Ni3Cu2Pt in C2/m
functional: PBEsol
energy of formation: 0.0 eV per atom